free-standing (100) slab of tetragonal (P42/nmc) Hf0.5Zr0.5O2 with 8 cation layers, Miller indices referred to a 3.6 × 3.6 × 5.2 Å cell, alternating Hf and Zr planes, 1 HF adsorbed per 37 Å² cell on each surface by one-shot HSE06 on r²SCAN+rVV10 orbitals and geometries (remark: not checked against measurements; it may have no barrier to the lower form; only metastable) -> γ_surf (mean of both faces, relative to the crystal and free HF at 0 K) 0.36 J/m2, E_rel w.r.t. monoclinic P21/c bulk and HF(g) at 0 K 231.1 meV per cation